monoclinic Au₈CuGe₂ in C2/m, (010)-oriented surface, 5.3 Å thick film | HISS | calculated Eg 0.0 eV
tetragonal BaCuAs in I4₁md, (100)-oriented surface, 8.8 Å thick film | rev-vdW-DF2 (remark: doubtful: it includes the strain energy of another functional's geometry) | surface energy per unit area 0.9 J m⁻²
orthorhombic SrCuMnSe₃ in Cmcm | HSEsol | largest single-site spin moment (m_max) 4.405 μB
trigonal Hf₄TiS₁₀ in P-3m1, point defect Sb_Ti, 1 in every 4 substituted | DD-RSH-CAM | calculated largest energy gap near the Fermi level 0.364 eV | calculated E_LUMO − E_HOMO 0.000 eV